Calculated properties

## hexagonal AlAuHf [P6_3/mmc], (11-20) surface plane, d_slab = 4.4 Å
r²SCAN results
calculated band gap: 0.00 eV

## tetragonal RhBaGe3 [I4mm], (100) surface plane, d_slab = 6.8 Å
r²SCAN results
density of states within about 0.2 eV of the Fermi energy: 0.487 states/eV per atom

## monoclinic Y4SiAsS2 [P2/m], In_Si defect, 1 of 4 replaced
r²SCAN results
unit-cell parameter a: 7.018 Å
cell parameter along the b axis: 4.030 Å
c-axis lattice parameter: 7.043 Å
mean dopant-site bond length (CN = 6): 2.949 Å
change in cell volume per atom: 1.035 %

## tetragonal In3Zr [I4/mmm], neutral V_Zr defect, 36-atom cell, In-rich growth conditions
HSE06 results
remark: doubtful: it includes the strain energy of another functional's geometry
defect formation energy: 0.54 eV

## rhombohedral Ca2NH [R-3m], (11-20) surface plane, d_slab = 10.6 Å
r²SCAN results
surface energy σ: 1.27 J/m²

## PuRu [Pm-3m], (110) surface, 4.7 Å film
LDA results
remark: doubtful
calculated band gap: 0.00 eV

## tetragonal In2MgSe4 [P-42m], As_Se defect, 1 of 16 replaced
HSE06 results
calculated largest energy gap near the Fermi level: 1.645 eV
calculated HOMO-LUMO gap: 1.645 eV
total spin moment per cell: 1 μB
maximum local spin moment: 0.505 μB

## trigonal Mo2WTaN4 [P-3m1], Ti_Mo defect, 1 of 8 replaced
r²SCAN results
ΔE_sub: -3.48 eV

## rhombohedral Zr2HfS3Se3 [R3]
rVV10 results
remark: without LO-TO splitting
highest Γ-point phonon frequency: 293 cm⁻¹

## trigonal Ru7Ti5 [P-3m1]
r²SCAN results
unit-cell parameter a: 5.155 Å
c-axis lattice parameter: 7.961 Å
ρ_calc: 8.582 g/cm³
mean nearest-neighbor separation: 2.602 Å
average distance from Ti to its 6 nearest neighbors: 2.820 Å

## LaScB2O6 [R-3], Y substituting for La, 1 in 4
r²SCAN results
unit-cell parameter a: 4.949 Å
c-axis lattice parameter: 16.41 Å
mean dopant-site bond length (CN = 6): 2.344 Å
change in cell volume per atom: -1.841 %

## Rb2KTlI4 [P2/m], neutral K-on-Rb antisite (site 1 of 2), 32-atom cell
LDA results
calculated largest energy gap near the Fermi level: 3.237 eV
calculated HOMO-LUMO gap: 3.237 eV

## monoclinic CrAgO3F [C2/m]
PET-OMat-S+D3(BJ) (machine-learned potential) results
atomic volume: 14.8 Å3/atom

## cubic Rh6Hf2C [Fm-3m], (111) surface plane, d_slab = 13.7 Å
r²SCAN results
work function φ: 5.17 eV

## GeSi7 [Pmn21], neutral Si vacancy (site 6 of 7), 32-atom cell
HSE06 results
calculated HOMO-LUMO gap: 0.000 eV

## monoclinic In4PdCa [P2_1/m], neutral V_In defect (next to 6 In), relative to the pure elements, supercell of 24 atoms
PET-MAD-S 1.6 (machine-learned potential) results
defect formation energy: 1.03 eV